Simulation summary

At the r²SCAN+rVV10 level, Hg3PaS2Cl6 in #12 shows a DOS at EF of 0.27 per eV per atom. At the r2SCAN level, Au2Zn2Sb (gold zinc antimonide) in #139 shows a K0 of 99 GPa. According to r²SCAN+rVV10, Cu2FeGeTe4 in #121 has an electron density-of-states effective mass of 2.3 m₀, an effective density of states at the conduction band edge at 300 K of 8.8e+19 cm⁻³, an energy separation to the next conduction band of the same spin of 0.39 eV, a hole effective mass mh* of 0.59 m₀, a mh* (DOS) of 0.67 m₀ and an effective density of states for holes at T = 300 K of 1.4e+19 cm⁻³. According to r2SCAN, CeNi9Si2 (cerium nickel silicide) in #141 has an interband part of Im ε(ω) at a photon energy of 3 eV of 11 and an interband part of Im ε(ω) at a photon energy of 5 eV of 5.9. In the lab, GaSe (hexagonal, P-6m2) shows a size of the birefringence of 0.34 (approximate). In the lab, GaSe (phase not stated) shows a refractive index of 2.75 (single crystal, at 1547 nm) and an electronic permittivity of 7 (single crystal, optical dielectric constant). At the r²SCAN+rVV10 shifted to the HSE06 gap level, gamma-GaSe in #160 shows a long-wavelength refractive index of 2.68, a high-frequency dielectric constant of 7.16, a refractive index at a wavelength of 589 nm of 2.90, a long-wavelength Δn of 0.051, an optical anisotropy Δn (589 nm) of 0.025 and a direct absorption onset at α = 1 μm⁻¹ of 2.10 eV. At the r2SCAN level, Sr5V3O12Br in P63/m shows a mean Bader charge on strontium atoms of 1.66 e, a mean Bader charge on vanadium atoms of 2.23 e, a mean Bader charge on oxygen atoms of -1.18 e and a mean Bader charge on bromine atoms of -0.80 e. According to r2SCAN, Hf2ON2 in #1 has a band-gap shift per unit pressure of -5.5 meV/GPa, a theoretical band gap volume deformation potential of 1.24 eV, a theoretical aV (lowest direct gap) of 0.88 eV and a bulk modulus of 225 GPa. According to r2SCAN, the Mg-Ir-In compound Mg8Ir2In in #8 has a volume-normalized absorption cross section of a small nanosphere in water (400–700 nm) of 16 μm²/μm³ and a volume-normalized absorption cross section of a small nanosphere in water (700–1350 nm) of 4.4 μm²/μm³.